Computed values

When the initial uptake of RuO4 after the inhibitor 1,2,4-triazole (100 Pa; a full layer wherever it stays) on clean TiN(100) vs. amorphous Si3N4 (4.3 NH2/nm², 4.3 NH/nm²) (precursor at 10 Pa) is calculated with transition-state theory on rev-vdW-DF2//r2SCAN+rVV10 (no better than guessing on published processes) (remark: this method missed its lab check on sticking probabilities; first steps on ideal surfaces, not a film's selectivity; one patch of a glass that a learned potential made; the slab has a lower form; this approach missed its lab check on selectivity; uptake on TiN(100) is rough), the log10 of the uptake rate on TiN(100) over that on Si3N4 at 150 °C is -9.2 and the log10 of the uptake rate on TiN(100) over that on Si3N4 at 250 °C is -6.9.